Computed values

ZrW2O8 (space group C2/c, No. 15), element: H
functional: the filling of voids (r²SCAN)
number of H atoms inserted per formula unit: 1

Mg2Si2As3P (space group C2, No. 5), element: H
functional: the filling of voids (r²SCAN)
number of H atoms inserted per formula unit: 2